Simulation summary

* cubic BaPbO3 (Pm-3m): r2SCAN density of states N(E) averaged over approximately EF ± 0.2 eV 0.201 states/eV per atom